Calculated properties

formula & symmetry & functional & volume by a learned potential, on a structure that it relaxed and DFT didn't [Å³ per atom] & formation energy by a learned potential, on a structure that it relaxed and DFT didn't [eV per atom] & energy above rivals by a learned potential, on a structure that it relaxed and DFT didn't [meV per atom] \\
\hline
NaMoAs & P2_1/m & a learned potential, on a structure that the potential relaxed and DFT didn't & 20.47 & -0.325 & 61 \\